DFT results

rev-vdW-DF2 run on MoCl4* → MoCl3* + Cl* on Mo(321) precovered with 7.2 CH3/nm², surface cell area 1.11 nm² (remark: this method missed its lab check on clean surfaces' barriers; the saddle has no imaginary mode on a rigid slab; the layer rearranges into a higher form than its reference, and a lower one may exist; the search may have missed a lower arrangement of the layer) finished: energy of the transition state relative to the gas-phase reactant = -2.82 eV, energy of the transition state less that on the clean surface, both relative to the gas = 3.09 eV
optB88-vdW//rev-vdW-DF2 run on reaction Ru(CH2CHCHCH2)(PhEt)* → Ru(cyclo[C(CHCH3)CHCHCHCHCH])(CH2CHCHCH2)* + H* on Ru(0001) precovered with 7.5 CO per nm², 1.59 nm² cell, PhEt: ethylbenzene (remark: the same calculation in rev-vdW-DF2 missed its lab check on clean surfaces' barriers) finished: energy of the transition state relative to the gas-phase reactant = -1.17 eV, energy of the transition state less that on the clean surface, both relative to the gas = 1.57 eV
optB88-vdW//rev-vdW-DF2 run on the reaction Al(CH3)2F* → Al(CH3)2* + F* on Pt(111) (remark: the same calculation in rev-vdW-DF2 missed its lab check; the barrier may be far too high, as the path may not begin at the reactant's lowest pose; a reactant or product has no intact minimum) finished: energy of the transition state relative to the gas-phase reactant = -0.67 eV
r²SCAN+rVV10//rev-vdW-DF2 run on SiH4* → SiH3* + H* on Si-terminated PtSi(011) (b < a < c) with 5.7 F nm⁻² preadsorbed, surface cell area 1.58 nm² (remark: the same calculation in rev-vdW-DF2 missed its lab check on clean surfaces' barriers; the layer has a lower arrangement that the search missed; the surface itself rearranges; counts from the reactant's rearranged layer; any barrier to entering the layer is left out) finished: energy of the transition state relative to the gas-phase reactant = 0.22 eV
RPBE//rev-vdW-DF2 run on the reaction Si3H8* → SiH3SiHSiH3* + H* on Ni-terminated δ-Ni2Si(100) (axes b < a < c) precovered with 13.4 Si per nm², 1.05 nm² cell finished: energy of the transition state relative to the gas-phase reactant = 0.84 eV
r²SCAN+rVV10//rev-vdW-DF2 run on reaction Ir(EtCp)(chd)* → Ir(chd)* + (EtCp)* on Ir(111) precovered with 3.7 NH per nm², 1.61 nm² cell, chd: 1,3-cyclohexadiene (remark: the same calculation in rev-vdW-DF2 missed its lab check on clean surfaces' barriers; the layer has a lower arrangement that the search missed; the search may have missed a lower arrangement of the layer; any barrier to entering the layer is left out; DFT didn't follow the whole path; the saddle is mainly another motion than the bond's breaking) finished: energy of the transition state relative to the gas-phase reactant = -0.27 eV
optB88-vdW//rev-vdW-DF2 run on the reaction Al(N(CH3)2)2(EtCp)* → Al(N(CH3)2)(EtCp)* + N(CH3)2* on Al-terminated Ni2Al3(10-11) (remark: the same calculation in rev-vdW-DF2 missed its lab check; the barrier may be far too high, as the path may not begin at the reactant's lowest pose) finished: energy of the transition state relative to the gas-phase reactant = -2.63 eV
rev-vdW-DF2 run on reaction HCl* → Cl* + H* on Si-terminated CoSi2(111) precovered with 5.4 N per nm², surface cell area 1.12 nm² (remark: this method missed its lab check on clean surfaces' barriers; the surface itself rearranges; counts from the reactant's rearranged layer; may include a further rebuilding of the surface; the layer is metastable) finished: energy of the transition state relative to the gas-phase reactant = -0.05 eV, energy of the transition state less that on the clean surface, both relative to the gas = -0.04 eV